Calculated properties

FePd2Cu in P4/mmm / r2SCAN / magnetic moment per atom: 0.00 μB/atom
Fe5O7 in F-43m / r2SCAN+U / magnetic moment per atom: 1.17 μB/atom
Ta7Ti5C8 in R3m, rhombohedral / r2SCAN / magnetic moment per atom: 0.00 μB/atom
Sc4NbV3Ir8Sb8 in C2 / r2SCAN / magnetic moment per atom: 0.00 μB/atom
Ge2As2Se in Cmc2_1, orthorhombic / r2SCAN+rVV10 / magnetic moment per atom: 0.00 μB/atom
GaIn4N5 in Pna2_1, orthorhombic / r2SCAN+rVV10 / magnetic moment per atom: 0.00 μB/atom
Cu12Ag3NaO8 in R-3m, rhombohedral / r2SCAN+U / magnetic moment per atom: 0.00 μB/atom
Ta2SrO6 in P-31m, trigonal / HSEsol / magnetic moment per atom: 0.00 μB/atom
Re2WHfN6 in Amm2, orthorhombic / r2SCAN / magnetic moment per atom: 0.00 μB/atom
Ti4Be4Pb2Sr3O17 in C2, monoclinic / r2SCAN / magnetic moment per atom: 0.00 μB/atom
Sr3GeO in Pnma / r2SCAN+rVV10 / magnetic moment per atom: 0.00 μB/atom
Co2Zr2GeTe in R3m, rhombohedral / r2SCAN / magnetic moment per atom: 0.00 μB/atom
IrMnSi3 in Pbcn, orthorhombic / PBEsol / magnetic moment per atom: 0.00 μB/atom
Sc4As3Te in R-3m, rhombohedral / PBEsol / magnetic moment per atom: 0.00 μB/atom
CuDySi in P6_3/mmc, hexagonal / r2SCAN (remark: 4f moments left out) / magnetic moment per atom: 0.00 μB/atom
SnZrO4 in Pmmm, orthorhombic / HSE06 / magnetic moment per atom: 0.00 μB/atom